{"formula": "Ta₂PdS₆", "sg": "C2/m", "case": "nitrogen-for-sulfur substitution (site 2 of 3), 1-in-18 replacement", "xc": "PET-OMAD-S (machine-learned potential)", "remark": "doubtful: it includes the strain energy of another functional's geometry", "substitution energy E_sub [eV]": 1.68}
{"formula": "SnS₂", "sg": "R-3m", "case": "germanium-for-tin substitution (site 1 of 2), 1-in-12 replacement", "xc": "PET-OMAD-S (machine-learned potential)", "remark": "doubtful: it includes the strain energy of another functional's geometry", "substitution energy E_sub [eV]": 0.67}